At the WC level, a F-for-O substitution (FO) (5-fold site) in trigonal Rb2Sb2Al2O7 in P-3m1, #164 (1/14 substitution) shows a net spin magnetization integrated over the cell of 1 μB and a highest spin magnetic moment among all atomic sites of 0.596 μB.
According to DFT-PBEsol, P substituting for Se in MgZn5S5Se in P3m1 (1 in 4) (remark: doubtful: the moment doesn't fit the electron count, so bands are partly filled on this k-mesh) has a net spin magnetization integrated over the cell of 0.556 μB and a highest spin magnetic moment among all atomic sites of 0.146 μB.
At the r2SCAN+D3(BJ) level, a Ru-for-Cu substitution (RuCu) (site 1 of 2) in triclinic Cu3Nb2O8 in P-1, #2 (1/6 substitution) (remark: not the ground state) shows a net spin magnetization integrated over the cell of 5 μB and a highest spin magnetic moment among all atomic sites of 1.102 μB.
At the DFT-PBEsol level, a Cu-for-Cd substitution (CuCd) (site 2 of 2) in monoclinic CdZn3O4 in Pm, #6 (1/4 substitution) shows a net spin magnetization integrated over the cell of 1.019 μB and a highest spin magnetic moment among all atomic sites of 0.558 μB.
According to DFT-r2SCAN, a Fe-for-Si substitution (FeSi) in monoclinic Ag2HgSiS3Se in Cm, #8 (1/4 substitution) (remark: doubtful: the moment doesn't fit the electron count, so bands are partly filled on this k-mesh) has a net spin magnetization integrated over the cell of 4.335 μB and a highest spin magnetic moment among all atomic sites of 3.523 μB.
At the DFT (LDA) level, a Pt-for-Al substitution (PtAl) in rhombohedral BiAlO3 (1/8 substitution) shows a net spin magnetization integrated over the cell of 0.998 μB and a highest spin magnetic moment among all atomic sites of 0.556 μB.
At the LMBJ level, a N-for-O substitution (NO) (4-fold site) in monoclinic mercury(II) tungstate in C2/c, #15 (1/16 substitution) shows a net spin magnetization integrated over the cell of 1 μB and a highest spin magnetic moment among all atomic sites of 0.628 μB.
According to r2SCAN+D3(BJ), a Ti-for-Ga substitution (TiGa) (site 2 of 3) in monoclinic InGa5Sb6 in P2, #3 (1/10 substitution) has a net spin magnetization integrated over the cell of 1 μB and a highest spin magnetic moment among all atomic sites of 0.924 μB.
At the DFT-PBEsol level, a neutral W antisite on the S site (WS) (site 5 of 7) in monoclinic W3MoS7Se in Pm, #6 (cell size N_atoms = 24) shows a net spin magnetization integrated over the cell of 2 μB and a highest spin magnetic moment among all atomic sites of 1.644 μB.
At the DFT-r2SCAN level, a Si-for-N substitution (SiN) in rhombohedral P4N3Cl11 in R3, #146 (1/6 substitution) shows a net spin magnetization integrated over the cell of 1 μB and a highest spin magnetic moment among all atomic sites of 0.282 μB.
According to DFT-r2SCAN, a neutral O interstitial (O_i) in orthorhombic VAl4O7 in Cmcm, #63 (cell size N_atoms = 24) has a net spin magnetization integrated over the cell of 4 μB and a highest spin magnetic moment among all atomic sites of 1.659 μB.
At the DFT-r2SCAN level, a Mo-for-As substitution (MoAs) in tetragonal NaMgAsO4 in I-4, #82 (1/5 substitution) shows a net spin magnetization integrated over the cell of 1 μB.